{"formula": "amorphous InGaZnO4 with a low mass density of 5.53 g cm⁻³", "case": "Zn atom (bonded to 4 O; 3.46 Å from the defect) at an O vacancy (charge +2; the missing O was bonded to 1 Ga and 3 Zn; nearest metals Ga at 2.3 Å, Zn at 2.6 Å, Zn at 3.1 Å, Zn at 3.5 Å and Ga at 3.6 Å)", "xc": "LAK on r²SCAN geometries", "remark": "such values missed their lab check; a learned potential made the glass; the sign means little, as η is near 1", "⁶⁷Zn quadrupole coupling C_Q (eQV_zz/h) [MHz]": -26.1}